1. tetragonal PdBaSi3 (I-4m2): DFT-r2SCAN cell volume per atom 20 Å^3/atom